ZrSn₃Se₈ (P2/m), atomically thin sheet, 1 layer; r2SCAN+D3(BJ)-ATM; EA 5.89 eV